Calculated properties

Formula  Space group  Method  DOS within ~0.2 eV of EF [states/eV per atom]
Y-Sc-Pt-Al compound YScPt4Al2  P-6m2, #187  r2SCAN  0.522